Computed values

Crystal, Symmetry, Case, Theory, Remark, Result
a-InZnO (In:Zn = 1:5), -, "O atom (bonded to 1 In and 3 Zn at 1.84 to 2.54 Å), defect-free, quenched sample 2", DFT (r2SCAN), such values missed their lab check; a learned potential made the glass, ¹⁷O C_Q -2.53 MHz; EFG asymmetry parameter η 0.59
SrSnP, #129, r2SCAN structure, r²SCAN + SOC, "without dispersion, so weakly bound layers or chains may lie too far apart", Sharvin conductance per unit area through the (001) plane 0.144 ×10¹⁵ S/m²; Sharvin conductance per unit area through the (100) plane 0.335 ×10¹⁵ S/m²; Sharvin conductance per unit area through the (110) plane 0.313 ×10¹⁵ S/m²; Sharvin conductance per unit area through the (101) plane 0.308 ×10¹⁵ S/m²; Sharvin conductance per unit area through the (111) plane 0.302 ×10¹⁵ S/m²
clean monoclinic HfO₂(-111) surface, -, "etch step SF4(g) → F (on 1 Hf) + SF3 (on 2 Hf and 1 O) (SF4 breaking its S-F bond), 1.31 nm² cell", ωB97M-V//r²SCAN+rVV10, not checked against measurements, "energy of reaction, separated reactants to product -2.91 eV"
an isolated pair of neutral Xe and Ba atoms, -, "lowest electronic state found, relative to the separate atoms", scalar-relativistic r²SCAN, not checked against measurements, pair potential V(r) at r = 2.4 Å 4.317 eV; pair potential V(r) at r = 2.6 Å 2.293 eV; pair potential V(r) at r = 2.8 Å 1.223 eV; pair potential V(r) at r = 3 Å 0.670 eV; pair potential V(r) at r = 3.25 Å 0.343 eV; pair potential V(r) at r = 3.5 Å 0.201 eV
alpha-Ge, -, "point defect Sn_Ge, in the growth that favours it most, with chemical potentials relative to the elements of 0 eV for Sn and 0 eV for Ge", r²SCAN with HSE06 band edges, an unsure finite-size correction; not checked against measurements, formation energy in the 0 charge state with the Fermi level at the valence band maximum 0.30 eV; defect formation energy at mid-gap 0.30 eV
bare W(110) slab, -, "reaction MoOF4 → MoOF3* + F* at a full inhibitor layer of acetic acid (bound by AcOH → C2H3O2* + ½ H2; 7.4 per nm²), 1.48 nm² cell, gas at 10 Pa", transition-state theory on r²SCAN+rVV10, "not checked against measurements; an unconfirmed saddle; each molecule is taken to wait as the bound ion; its electronic state is in doubt; the inhibitors move aside, over an unknown barrier; the top may be a constrained point on the way into the layer; with estimated vibrations", base-10 logarithm of the reverse rate coefficient in s⁻¹ at 400 °C 2.2
SiO2 on Si0.5Ge0.5(001) strained to Si, -, "model's 9 Si atoms bonded to two O, one Ge and one Si in the Si0.5Ge0.5 in a stack", PBEsol on HSE06 geometries, atoms' shifts narrowly missed their lab check; one small model of the interface; the alloy is an ordered stand-in; the frozen core made Si's shifts 12% too large in test molecules, mean initial-state Si 2p binding energy shift relative to the average in the Si₀.₅Ge₀.₅ interior 0.96 eV; minimum initial-state Si 2p core-level shift relative to the mean line inside the Si₀.₅Ge₀.₅ 0.60 eV; maximum initial-state Si 2p binding energy with the mean line inside the Si₀.₅Ge₀.₅ taken as zero 1.20 eV
the reaction SiH3N(CH3)2* → N(CH3)2* + SiH3* on Mo(110), -, -, rev-vdW-DF2, this method missed its lab check; it probably has a faster way to split, "transition-state energy relative to the adsorbed reactant 0.49 eV; E_a,app (from the gas-phase reactant) -2.51 eV"